We ran r2SCAN on Vac_Au⁰ (next to 6 Au, 2 La and 4 Zn) in LaAu7Zn5 in #5 (26-site supercell) and found that its mean radial displacement of the defect's first coordination shell (positive outward) is -0.093 Å and its max. displacement of host atoms is 0.245 Å. We ran r2SCAN on Vac_N⁰ (site 4 of 4) in ordered Y3Sc0.5Ga0.5N4 in #166 (48-site supercell) and found that its mean radial displacement of the defect's first coordination shell (positive outward) is 0.093 Å and its max. displacement of host atoms is 0.094 Å. When Vac_Te⁰ (site 1 of 3) in Ge6SSe2Te3 in #1 (24-site supercell) is calculated with PBEsol, the mean radial displacement of the defect's first coordination shell (positive outward) is -0.220 Å and the max. displacement of host atoms is 0.811 Å. When Vac_Al⁰ (13-fold site) in LaIr2CoAl4 in #166 (32-site supercell) is calculated with r2SCAN, the mean radial displacement of the defect's first coordination shell (positive outward) is -0.020 Å and the max. displacement of host atoms is 0.061 Å. When a neutral Mn vacancy in WMn2Ga in Fm-3m (32-atom cell) is calculated with PBEsol, the mean radial displacement of the defect's first coordination shell (positive outward) is -0.078 Å and the max. displacement of host atoms is 0.139 Å. When a neutral Se vacancy (site 1 of 3) in Cd2Hg2Se3Te in P1 (32-atom cell) is calculated with r2SCAN, the mean radial displacement of the defect's first coordination shell (positive outward) is -0.123 Å and the max. displacement of host atoms is 2.018 Å. We ran r2SCAN on Vac_Ge⁰ (next to 3 Ir) in Mg4IrPdGe2 in #187 (32-site supercell) and found that its mean radial displacement of the defect's first coordination shell (positive outward) is 0.164 Å and its max. displacement of host atoms is 0.284 Å. When Vac_Be⁰ (10-fold site) in Be17Ta2 in #166 (38-site supercell) is calculated with r2SCAN, the mean radial displacement of the defect's first coordination shell (positive outward) is -0.024 Å and the max. displacement of host atoms is 0.052 Å. We ran r2SCAN on Pd_Sc⁰ in Sc2PdCu in #225 (32-site supercell) and found that its mean radial displacement of the defect's first coordination shell (positive outward) is 0.087 Å and its max. displacement of host atoms is 0.158 Å. When Co_Hf⁰ in YHfCo4 in #216 (24-site supercell) is calculated with r2SCAN, the mean radial displacement of the defect's first coordination shell (positive outward) is -0.033 Å and the max. displacement of host atoms is 0.187 Å. When Nb_Ta⁰ in ordered Ta0.5Nb0.5Ru2Co in #123 (32-site supercell) is calculated with r2SCAN, the mean radial displacement of the defect's first coordination shell (positive outward) is 0.002 Å and the max. displacement of host atoms is 0.004 Å. We ran PBEsol on a neutral As-on-Ga antisite in GaAl4P4As in R3m (70-atom cell) and found that its mean radial displacement of the defect's first coordination shell (positive outward) is 0.135 Å and its max. displacement of host atoms is 0.142 Å. We ran r2SCAN on Vac_Mg⁰ in ordered MgGa1.5Al0.5O4 in #12 (28-site supercell) and found that its mean radial displacement of the defect's first coordination shell (positive outward) is 0.107 Å and its max. displacement of host atoms is 0.167 Å. When Cu_Pt⁰ in RhPt2Cu5 in #139 (32-site supercell) is calculated with r2SCAN, the mean radial displacement of the defect's first coordination shell (positive outward) is -0.034 Å and the max. displacement of host atoms is 0.038 Å. When Vac_Zn⁰ (next to 3 S and 1 Te) in ordered ZnS0.8Te0.2 in #82 (30-site supercell) is calculated with r2SCAN, the mean radial displacement of the defect's first coordination shell (positive outward) is -0.092 Å and the max. displacement of host atoms is 0.297 Å. We ran r2SCAN on Cu_In⁰ in CuIn2AsTe2 in #119 (30-site supercell) and found that its mean radial displacement of the defect's first coordination shell (positive outward) is -0.224 Å and its max. displacement of host atoms is 0.257 Å. When Ta_Nb⁰ in Ta4NbCN4 in #156 (40-site supercell) is calculated with r2SCAN, the mean radial displacement of the defect's first coordination shell (positive outward) is -0.010 Å and the max. displacement of host atoms is 0.012 Å. We ran r2SCAN on Vac_Mg⁰ in Mg2In5Bi in #55 (32-site supercell) and found that its mean radial displacement of the defect's first coordination shell (positive outward) is -0.053 Å and its max. displacement of host atoms is 0.137 Å. When a neutral La vacancy in La2ScPt3Si4 in P-4m2 (30-atom cell) is calculated with r2SCAN, the mean radial displacement of the defect's first coordination shell (positive outward) is -0.021 Å and the max. displacement of host atoms is 0.235 Å. We ran r2SCAN on Vac_Br⁰ (next to 3 Fr and 3 Rb) in FrRb2Br3 in #164 (24-site supercell) and found that its mean radial displacement of the defect's first coordination shell (positive outward) is 0.010 Å and its max. displacement of host atoms is 0.026 Å. We ran PBEsol on Fe_P⁰ (9-fold site) in ZrFe6P4 in #187 (33-site supercell) and found that its mean radial displacement of the defect's first coordination shell (positive outward) is -0.035 Å and its max. displacement of host atoms is 0.046 Å. We ran r2SCAN on Vac_Hf⁰ in MgHfTi2C in #123 (30-site supercell) and found that its mean radial displacement of the defect's first coordination shell (positive outward) is 0.038 Å and its max. displacement of host atoms is 0.120 Å. When Vac_Rh⁰ in Rh2PtNiAl4 in #166 (32-site supercell) is calculated with r2SCAN, the mean radial displacement of the defect's first coordination shell (positive outward) is -0.031 Å and the max. displacement of host atoms is 0.091 Å. We ran r2SCAN on Vac_Al⁰ (site 1 of 3) in PtAgCuAl3 in #25 (24-site supercell) and found that its mean radial displacement of the defect's first coordination shell (positive outward) is -0.019 Å and its max. displacement of host atoms is 0.051 Å.